## the second intermediate in the aqueous cleavage of the Si-N bond of Si(NHSiH3)3-NH2 (a cluster model of silicon nitride) by H3PO4, 3 further explicit waters, etchant at 1 mol/L, associative path; at this point: adduct
ωB97M-V/SMD//B3LYP-D4 results
Wiberg bond order between the central Si and the leaving N: 0.41
IAO charge on the central Si atom: 1.72 e
net atomic charge of the leaving N from IAO population analysis: -0.77 e
WBI of the newly formed Si–O bond: 0.54

## the first transition state in the aqueous cleavage of the Si-N bond of Si(NH2)2-NH in the ring Si(NH2)2NH(SiH2NH) (a cluster model of silicon nitride) by HF with H3O⁺, 3 further explicit waters, etchant at 1 mol/L, its parts already together, associative path; at this point: Si-F forms and H transfer
ωB97M-V/SMD//B3LYP-D4 results
Wiberg bond order between the central Si and the leaving N: 0.75
IAO charge on the central Si atom: 1.75 e
net atomic charge of the leaving N from IAO population analysis: -1.17 e
Wiberg bond index of the forming Si–F bond: 0.13

## first transition state in the aqueous cleavage of the Si-N bond of Si(OH)3-NHSiH3 (a cluster model of silicon nitride) by HF with H3O⁺, 3 further explicit waters, etchant at 1 mol/L, its parts already together, associative path; at this point: Si-F forms and H transfer
ωB97M-V/SMD//B3LYP-D4 results
Wiberg bond order between the central Si and the leaving N: 0.52
IAO charge on the central Si atom: 1.91 e
net atomic charge of the leaving N from IAO population analysis: -0.95 e
Wiberg bond index of the forming Si–F bond: 0.13

## second intermediate that forms as water, with the help of H3PO4, splits the Si–N bond of the silicon nitride model cluster Si(NHSiH3)(NH2)2-NH2 in aqueous solution, 3 further explicit waters, etchant at 1 mol/L, associative path; at this point: adduct
ωB97M-V/SMD//B3LYP-D4 results
Wiberg bond order between the central Si and the leaving N: 0.46
IAO charge on the central Si atom: 1.74 e
net atomic charge of the leaving N from IAO population analysis: -0.77 e
WBI of the newly formed Si–O bond: 0.70

## intermediate in the aqueous cleavage of the Si-N bond of Si(NH2)-NH at a corner of the cage Si4(NH)6, whose other corners bear H (a cluster model of silicon nitride) by OH⁻, 3 further explicit waters, etchant at 1 mol/L, associative path; at this point: adduct
ωB97M-V/SMD//B3LYP-D4 results
Wiberg bond order between the central Si and the leaving N: 0.68
IAO charge on the central Si atom: 1.67 e
net atomic charge of the leaving N from IAO population analysis: -1.18 e
WBI of the newly formed Si–O bond: 0.50

## initial intermediate in the scission of the Si-N bond of Si(NH2)(OH)2-NH2, a molecular model of silicon nitride, by H3PO4(aq), 3 further explicit waters, etchant at 1 mol/L, associative path; at this point: adduct
ωB97M-V/SMD//B3LYP-D4 results
Wiberg bond order between the central Si and the leaving N: 0.43
IAO charge on the central Si atom: 1.81 e
net atomic charge of the leaving N from IAO population analysis: -0.77 e

## fourth transition state in the aqueous cleavage of the Si-N bond of SiF3-NHSiH3 (a cluster model of silicon nitride) by water (helped by ethylenediamine), 3 further explicit waters, etchant at 1 mol/L, associative path; at this point: H transfer
ωB97M-V/SMD//B3LYP-D4 results
Wiberg bond order between the central Si and the leaving N: 0.43
IAO charge on the central Si atom: 1.98 e
net atomic charge of the leaving N from IAO population analysis: -0.95 e

## second transition state for H3PO4-assisted hydrolysis of the Si–N bond in the silicon nitride cluster model Si(NH2)3-NHSi(OH)3 in aqueous solution, 3 further explicit waters, etchant at 1 mol/L, associative path; at this point: 2 H transfers
ωB97M-V/SMD//B3LYP-D4 results
Wiberg bond order between the central Si and the leaving N: 0.75
IAO charge on the central Si atom: 1.72 e
net atomic charge of the leaving N from IAO population analysis: -1.20 e

## second transition state of Si-N bond rupture in the wet etching of SiCN by aqueous HF2⁻ (cluster model Si(NH2)3-N(CH3)SiH3), 3 further explicit waters, etchant at 1 mol/L, associative path; at this point: H transfer
ωB97M-V/SMD//B3LYP-D4 results
Wiberg bond order between the central Si and the leaving N: 0.48
IAO charge on the central Si atom: 1.76 e
net atomic charge of the leaving N from IAO population analysis: -0.88 e

## third intermediate in the aqueous cleavage of the Si-N bond of Si(NH2)2(OH)-NHSiH3 (a cluster model of silicon nitride) by H2O2 (keeping its O-O bond), 3 further explicit waters, etchant at 1 mol/L, associative path; at this point: adduct
ωB97M-V/SMD//B3LYP-D4 results
Wiberg bond order between the central Si and the leaving N: 0.42
IAO charge on the central Si atom: 1.74 e
net atomic charge of the leaving N from IAO population analysis: -0.94 e

## second intermediate formed during Si–N scission of Si(NH2)3-N(SiH3)2 (Si3N4 cluster model) by aqueous HF, 3 further explicit waters, etchant at 1 mol/L, associative path; at this point: adduct
ωB97M-V/SMD//B3LYP-D4 results
Wiberg bond order between the central Si and the leaving N: 0.68
IAO charge on the central Si atom: 1.78 e
net atomic charge of the leaving N from IAO population analysis: -1.34 e
WBI of the newly formed Si–F bond: 0.57

## sixth transition state in the aqueous cleavage of the Si-N bond of Si(NHSiH3)2F-NHSiH3 (a cluster model of silicon nitride) by water (helped by H2SO4), 3 further explicit waters, etchant at 1 mol/L, its parts already together, associative path; at this point: Si-N breaks
ωB97M-V/SMD//B3LYP-D4 results
Wiberg bond order between the central Si and the leaving N: 0.15
IAO charge on the central Si atom: 1.88 e
net atomic charge of the leaving N from IAO population analysis: -1.00 e

## fourth transition state in the aqueous cleavage of the Si-N bond of Si(OSiH3)2(NH2)-NHSiH3 (a cluster model of silicon oxynitride) by HF, 3 further explicit waters, etchant at 1 mol/L, associative path; at this point: Si-N breaks
ωB97M-V/SMD//B3LYP-D4 results
Wiberg bond order between the central Si and the leaving N: 0.12
IAO charge on the central Si atom: 1.86 e
net atomic charge of the leaving N from IAO population analysis: -0.98 e

## seventh intermediate in the aqueous cleavage of the Si-N bond of Si(NH2)2(OH)-NHSiH3 (a cluster model of silicon nitride) by water (helped by H3PO4), 3 further explicit waters, etchant at 1 mol/L, associative path; at this point: adduct
ωB97M-V/SMD//B3LYP-D4 results
Wiberg bond order between the central Si and the leaving N: 0.45
IAO charge on the central Si atom: 1.78 e
net atomic charge of the leaving N from IAO population analysis: -0.94 e

## the second transition state in the aqueous cleavage of the Si-N bond of Si(OSiH3)2(NH2)-NHSiH3 (a cluster model of silicon oxynitride) by HF, 3 further explicit waters, etchant at 1 mol/L, associative path; at this point: Si-O forms
ωB97M-V/SMD//B3LYP-D4 results
Wiberg bond order between the central Si and the leaving N: 0.71
IAO charge on the central Si atom: 1.83 e
net atomic charge of the leaving N from IAO population analysis: -1.20 e
Wiberg bond index of the forming Si–O bond: 0.14

## second transition state in the aqueous cleavage of the Si-N bond of Si(NH2)2-NH in the ring Si(NH2)2NH(SiH2NH) (a cluster model of silicon nitride) by water (helped by H3PO4), 3 further explicit waters, etchant at 1 mol/L, associative path; at this point: 2 H transfers
ωB97M-V/SMD//B3LYP-D4 results
Wiberg bond order between the central Si and the leaving N: 0.56
IAO charge on the central Si atom: 1.72 e
net atomic charge of the leaving N from IAO population analysis: -1.12 e